We ran LAK ΔSCF on r2SCAN geometries on an O atom (of a hydroxyl; neighbours Ga at 1.89 Å (which has 4 O), Ga at 2.10 Å (6 O); H at 0.967 Å; 0.97 Å from the defect) at interstitial H (charge -1; as a hydroxyl; nearest metals Ga at 2.4 Å, Ga at 2.5 Å, Ga at 2.8 Å, Ga at 3.0 Å and Ga at 3.2 Å) in amorphous oxide of Ga and Zn in the atomic ratio 5:1 (remark: a learned potential made the glass; metals trap two of the electrons; includes a lasting rearrangement of the glass; without the cell's charged background, about 0.2 eV higher per unit of positive charge) and found that its oxygen 1s core-level binding energy minus its mean value in the film without defects is 0.83 eV.
When an O atom (bonded to 2 Si at 1.65 to 1.66 Å with an angle of 147°; 2.5 Å from the defect's centre; 1.2 Å into the amorphous SiO2 from the interface) at a Si dangling bond (backed by two Si and one Ge, a model of the Pb1 centre) with added OH (charge 0; 0.2 Å into the amorphous SiO2 from the interface) in a stack of SiO2 on Si0.75Ge0.25(001) strained to Si is calculated with PBEsol ΔSCF on HSE06 geometries (remark: atoms' shifts narrowly missed their lab check; one small model of the interface; the alloy is an ordered stand-in), the O 1s core-level shift relative to the same atom in the defect-free structure is 0.38 eV, the initial-state O 1s binding energy shift relative to the same atom in the defect-free structure is 0.42 eV and the core-hole screening contribution to the O 1s shift with respect to the same atom in the absence of the defect is -0.04 eV.
We ran r2SCAN ΔSCF on an O atom (neighbours Zn at 1.90 Å (which has 4 O), Zn at 1.98 Å (4 O), Zn at 2.00 Å (4 O), In at 2.13 Å (5 O)) in amorphous oxide of In and Zn in the atomic ratio 1:1 (pristine, quenched model 7) (remark: not checked against measurements; a learned potential made the glass) and found that its oxygen 1s core-level binding energy minus its mean value in the film without defects is 0.08 eV.
When an O atom (neighbours Zn at 1.97 Å (which has 4 O), In at 2.07 Å (6 O), In at 2.14 Å (5 O); 2.97 Å from the defect) at interstitial H (charge -1; as H on metal; nearest metals In at 1.8 Å, In at 1.9 Å, In at 3.0 Å, In at 3.5 Å and Zn at 3.6 Å) in amorphous oxide of In and Zn in the atomic ratio 5:1 is calculated with LAK ΔSCF on r2SCAN geometries (remark: not checked against measurements; a learned potential made the glass; usually not the lowest form at this charge; without the cell's charged background, about 0.2 eV higher per unit of positive charge), the oxygen 1s core-level binding energy minus its mean value in the film without defects is -0.13 eV.
When the O atom (of those within 4 Å) whose 1s level changes most at an O vacancy holding one H (charge +1) in amorphous InGaZnO_x (In/Ga/Zn molar ratio 3/1/1) is calculated with r2SCAN ΔSCF (remark: not checked against measurements; a learned potential made the glass; without the cell's charged background, about 0.2 eV higher per unit of positive charge; some sites include a lasting rearrangement of the glass), the O 1s BE shift vs. the defect-free film's O mean (average of 24 sites) is 0.13 eV, the lowest of 24 site-resolved oxygen 1s binding-energy shifts, with the oxygen mean in the defect-free film taken as zero is -0.67 eV, the O 1s core-level binding energy shift relative to the O average in the defect-free film (maximum over 24 sites) is 1.09 eV, the ΔBE(O 1s) vs. the defect-free film's O mean, avg. of the 5 sites bonded to 2 In + 2 Zn is 0.03 eV, the site-averaged O 1s CLS in 3-fold indium coordination (3 sites, site BE minus mean O BE in the defect-free film) is -0.39 eV and the ΔBE(O 1s) vs. the defect-free film's O mean, avg. of the 4 sites bonded to 3 In + 1 Ga is 0.58 eV.
When an O atom (neighbours In at 2.09 Å (which has 5 O), In at 2.22 Å (6 O), In at 2.24 Å (6 O), In at 2.25 Å (6 O)) in amorphous InGaZnO_x (In/Ga/Zn molar ratio 10/1/1) (pristine, quenched model 5) is calculated with LAK ΔSCF on r2SCAN geometries (remark: not checked against measurements; a learned potential made the glass), the oxygen 1s core-level binding energy minus its mean value in the film without defects is 0.12 eV.
When an O atom (in CHO2; bonded to C, and to In of the surface; one of 2 alike) of the adsorbed product of the step OH* + HCOOH → O2CH* + H2O on (111) facet of In2O3 in the bixbyite structure, hydroxylated to 3.4 bridging OH per nm² (0.56 nm⁻² coverage) is calculated with HSE06 ΔSCF on r2SCAN+rVV10 geometries (remark: not checked against measurements; the product may have lower forms), the O 1s core-electron binding energy shift (ΔCEBE) relative to O bound to C in an isolated HCOOH molecule is -2.53 eV.
We ran PBEsol ΔSCF on r2SCAN geometries on C on Al's site next to La on Al's site in α-Al2O3 (R-3c) (charge +1, atom: O with 1 C at 1.29 Å, 1 Al at 2.02 Å and 1 La at 2.58 Å, 1.3 Å from the defect) (remark: such values missed their lab check) and found that its O 1s XPS chemical shift relative to the defect-free host is 2.68 eV.
When an O atom (bonded to 1 H at 1.01 Å, 1 Zn at 1.99 Å and 2 In at 2.21 to 2.29 Å; bonded to the added H; 4.0 Å into the amorphous In3GaZn2O8 from the interface) at interstitial H (charge +1; 3.2 Å into the amorphous In3GaZn2O8 from the interface) in a stack of amorphous HfO2 film on amorphous In3GaZn2O8 is calculated with r2SCAN ΔSCF on HSE06 geometries (remark: atoms' shifts narrowly missed their lab check; one small model of the interface), the O 1s core-level shift relative to the same atom in the defect-free structure is 1.96 eV.
We ran r2SCAN ΔSCF on an O atom (neighbours Ga at 1.87 Å (which has 4 O), In at 2.14 Å (6 O), In at 2.24 Å (5 O), In at 2.32 Å (4 O); 2.65 Å from the defect) at an O vacancy with one H 2.9 Å away (charge -1; as H on metal; the missing O was bonded to 2 In, 1 Ga and 1 Zn; the metals nearest to the vacant site are Ga at 1.6 Å, In at 1.9 Å, Zn at 2.3 Å, In at 2.3 Å and Zn at 3.0 Å) in amorphous InGaZnO_x (In/Ga/Zn molar ratio 2/1/1) (remark: not checked against measurements; a learned potential made the glass; it may ionize in a larger cell; metals trap two of the electrons, and in HSE06 such forms are almost never as stable as charge +1; without the cell's charged background, about 0.2 eV higher per unit of positive charge) and found that its oxygen 1s core-level binding energy minus its mean value in the film without defects is -0.33 eV.
We ran HSE06 ΔSCF on r2SCAN geometries on an O atom (neighbours Ga at 1.79 Å (which has 4 O), Ga at 1.83 Å (4 O), In at 2.08 Å (5 O)) in amorphous oxide of In and Ga in the atomic ratio 1:2 (pristine, quenched model 7) (remark: not checked against measurements; a learned potential made the glass) and found that its oxygen 1s core-level binding energy minus its mean value in the film without defects is 0.70 eV.
We ran r2SCAN ΔSCF on r2SCAN+rVV10 geometries on an O atom (bonded to C, and to Zr of the surface) of intact adsorbed butanal on hydroxylated (-111) face of monoclinic-phase ZrO2 bearing 4.5 bridging OH groups per square nanometer (0.75 nm⁻² coverage) (remark: not checked against measurements; a bond of the surface opens) and found that its core-level O 1s binding-energy shift (relative to O bonded to C in gaseous butanal) is -2.80 eV, its initial-state part of the O 1s shift (relative to O bonded to C in gaseous butanal) is -0.76 eV and its final-state (screening) part of the O 1s shift (relative to O bonded to C in gaseous butanal) is -2.04 eV.
When the (H(i)–Al(La)) defect complex in A-La2O3 (charge +1, atom: O with 5 La at 2.42 to 2.80 Å, 3.6 Å from the defect) is calculated with r2SCAN ΔSCF (remark: such values missed their lab check), the O 1s XPS chemical shift vs. the equivalent site in the defect-free crystal is -0.15 eV, the O 1s binding energy minus its site-averaged value in the defect-free lattice is -0.41 eV, the initial-state O 1s binding-energy shift with respect to the corresponding site in the pristine crystal is -0.22 eV and the core-hole screening component of the oxygen 1s XPS chemical shift vs. the same crystallographic site in the defect-free crystal is 0.07 eV.
We ran PBEsol ΔSCF on r2SCAN+rVV10 geometries on an O atom (in C4H10AlO; bonded to C and Al) of the adsorbed product of the step Si-H* + AlMe2(OiPr) → Si-AlMe(OiPr)* + CH4 on Si0.5Ge0.5(100)-(2×1), with one H on each dimer atom (coverage 0.82 per nm²) (remark: not checked against measurements; one random arrangement of the alloy; the product may have lower forms) and found that its shift in oxygen 1s binding energy from that of oxygen bonded to carbon and aluminum in dimethylaluminium isopropoxide vapour is -1.08 eV.
We ran r2SCAN ΔSCF on HSE06 geometries on an O atom (bonded to 3 Hf at 2.10 to 2.13 Å; 4.4 Å from the defect's centre; 4.4 Å into the amorphous HfO2 from the interface) at interstitial O (charge -2; 5.8 Å into the amorphous HfO2 from the interface) in a stack of amorphous HfO2 film on amorphous InGaZnO4 (remark: atoms' shifts narrowly missed their lab check; one small model of the interface; includes a wider rearrangement of the stack; atoms move off their sites) and found that its O 1s core-level shift relative to the same atom in the defect-free structure is 0.48 eV.
When an O atom (bonded to 1 Si at 1.61 Å and 1 Hf at 1.99 Å with an angle of 133°; 3.3 Å from the defect's centre; 0.7 Å into the amorphous SiO2 from the interface) at interstitial H (charge -1; 2.3 Å into the amorphous SiO2 from the interface) in a stack of amorphous HfO2 on amorphous SiO2 is calculated with PBEsol ΔSCF on HSE06 geometries (remark: atoms' shifts narrowly missed their lab check; one small model of the interface), the O 1s core-level shift relative to the same atom in the defect-free structure is -0.45 eV, the initial-state O 1s binding energy shift relative to the same atom in the defect-free structure is -0.43 eV and the core-hole screening contribution to the O 1s shift with respect to the same atom in the absence of the defect is -0.02 eV.